First-principles data

Task: estimate the HSE06 hybrid DFT result for substitutional Si on the O site in cubic cerium dioxide (remark: this charge state isn't settled).
Answer: r_min(Si–O), charge state q = +6 1.64 angstrom and Δr(Si) from the lattice site, q = +6 2.15 angstrom

Q: What does ωB97M-V//ωB97X-D3(BJ) give for the gas-phase ion-pair formation e⁻ + SnMe(NMe2)2 → Sn(NMe2)2⁺ + CH3⁻ + e⁻ (remark: not checked against measurements)?
A: The 0 K thermochemical limit for the reaction is 8.02 eV.

Task: estimate the optB88-vdW//rev-vdW-DF2 result for the elementary step CH3N(C)CH* + * → CH3NC* + CH* on Ru(0001) (remark: the same calculation in rev-vdW-DF2 missed its lab check).
Answer: intrinsic activation energy of the surface step, from the adsorbed reactant 0.43 eV

Q: What does r²SCAN+rVV10 give for polar orthorhombic (Pca21) ZrO2 with Er on 6.25% of the cation sites and compensating vacancies on 1.56% of the O sites ((111) film at 0% biaxial strain, one quasi-random Zr30Er2O63 cell) (remark: not checked against measurements)?
A: The a-axis length is 5.274 angstrom, the cell parameter b is 5.076 angstrom and the unit-cell edge c is 5.116 angstrom.

Q: What does rev-vdW-DF2 give for Al substituting for Ni at the coincidence interface of NiAl(110) with two sheets of graphene (9:20 surface-cell matching with a 30° twist, graphene strained in plane by 0.8% and -1.2%, one antisite per 1.04 nm²) (remark: the same calculation in r2SCAN missed its lab check; an idealized interface, with no sites tried inside the graphene)?
A: The change in work of separation per antisite atom from the Rice–Wang model, antisite on the NiAl fracture surface, negative for embrittlement is 0.02 eV.

Task: estimate the LAK on r²SCAN geometries result for an O atom (bonded to 1 In and 2 Zn; 3.83 Å from the defect) at an O vacancy holding two H (charge +2; as one H on metal and a hydroxyl; the missing O was bonded to 2 In and 1 Zn; nearest metals Zn at 1.9 Å, In at 2.0 Å, In at 2.3 Å, In at 3.2 Å and In at 3.4 Å) in amorphous In-Zn oxide (In:Zn = 1:1) (remark: such values missed their lab check; a learned potential made the glass).
Answer: ¹⁷O quadrupolar coupling constant C_Q 2.98 MHz

Task: estimate the r2SCAN meta-GGA result for an In atom (with a share of the trapped electrons; neighbours O at 2.14, 2.15 and 2.24 Å; nearest metal Zn at 2.52 Å; 1.83 Å from the defect) at an O vacancy holding one H (charge -1; as H on metal; the missing O was bonded to 1 In, 1 Ga and 1 Zn; nearest metals Zn at 1.8 Å, In at 1.8 Å, In at 2.8 Å, In at 2.9 Å and Ga at 3.1 Å) in non-crystalline In–Ga–Zn oxide with [In]:[Ga]:[Zn] = 4:2:3 (remark: a learned potential made the glass; metals trap two of the electrons, and in HSE06 such forms are almost never as stable as charge +1).
Answer: n_s(defect) − n_s(no defect) within the same atom's sphere 0.22

Task: estimate the r2SCAN meta-GGA result for a Zn atom (bonded to 5 O at 1.89 to 2.40 Å) in non-crystalline In–Ga–Zn oxide with [In]:[Ga]:[Zn] = 3:1:2 (quenched sample no. 2, free of defects) (remark: such values missed their lab check; a learned potential made the glass).
Answer: C_Q (e²qQ/h) of ⁶⁷Zn -26.9 MHz and EFG asymmetry parameter η 0.37

Task: estimate the r²SCAN + defect scattering theory result for substitutional Ge in niobium (Nb) (Im-3m, #229).
Answer: specific residual resistivity (dilute limit) 5.11 μΩ cm per at.%

Task: estimate the r²SCAN+rVV10 result for polar orthorhombic (Pca21) Hf0.5Zr0.5O2 with Y on 12.5% of the cation sites and Ta on 12.5% of the cation sites (stress-free, one SQS (Hf12Zr12Y4Ta4O64), homogeneous switching, polar layers become spacers and spacers become polar).
Answer: mean displacement of the anion sublattice relative to the cation sublattice 0.567 angstrom and path-averaged Z* per anion -1.96 e

Q: What does r²SCAN+rVV10 give for the reaction P-O + NH3 → P-NH2 + H-O of one molecule with one P-O bond in borophosphosilicate glass with three B and two P to 14 Si (modelled as Si28B6P4O75) (at one 1.56 Å bond picked as typical, with the attacked P bonded to 4 O, and the leaving O to 1 P and 1 Si at an angle of 151° to the bond, with the molecule beside it, before it reacts) (remark: the glass is a bond-switching model)?
A: The net Bader charge of the phosphorus atom under attack is 3.76 e, the atoms-in-molecules (AIM) net charge of the leaving oxygen is -1.60 e, the q_Bader(N of the molecule) is -1.19 e and the Bader effective charge of the H atom that undergoes transfer is 0.39 e.

Task: estimate the DFT-LDA result for polar orthorhombic (Pca21) Hf0.5Zr0.5O2 with Ce on 25% of the cation sites (stress-free, one quasi-random Hf12Zr12Ce8O64 cell, single domain, axis 1 the long one and 3 along the polarization as counted from fluorite) (remark: not checked against measurements; the polar phase is strongly distorted).
Answer: piezoelectric tensor component d31 3.6 pm/V, piezoelectric tensor component d32 -1.2 pm/V, piezoelectric tensor component d15 2.2 pm/V and piezoelectric tensor component d24 12.5 pm/V

Q: What does B2GP-PLYP-D3(BJ)//ωB97X-D3(BJ) give for dissociative electron ionisation of an isolated SiHBrI2 molecule into SiHBrI⁺, atomic iodine and 2 outgoing electrons (remark: not checked against measurements)?
A: The 0 K thermochemical limit for the reaction is 10.44 eV.

Task: estimate the RPBE//rev-vdW-DF2 result for HN(CH3)2(ads) → N(CH3)2(ads) + H(ads) on Al3Sc(111) with mixed Al/Sc termination.
Answer: intrinsic activation energy of the surface step, from the adsorbed reactant 1.18 eV and transition-state energy relative to the gas-phase reactant 0.69 eV

Q: What does ωB97M-V/SMD//B3LYP-D4 with 12 explicit outer waters give for the aqueous species Fe(C7H6N2)(OH)(H2O)4²⁺ (octahedral, sextet, ligand bound by 1 ring N, protonated at ring N; ligand, in any protonation state: benzimidazole)?
A: The total intrinsic atomic orbital (IAO) charge on the outer waters is 0.55 e.

Task: estimate the DD-PBE0 on HSE06 geometries result for a complex of substitutional N on the O site and a missing O atom in IGZO (InGaZnO4) (P2/m, #10) (Ga and Zn ordered in rows, charge 0, spin 1/2, on the O site with 2 Ga and 2 Zn at a mean 1.99 Å and the O site with 2 Ga and 2 Zn at a mean 2.03 Å, about C1 symmetry, nucleus: In with 6 O at 2.15 to 2.23 Å, 3.64 Å from the atom with the most spin) (remark: this charge is never the stable one).
Answer: C_Q(¹¹⁵In) 155 MHz and net spin within the atom's Voronoi cell 0.004 electrons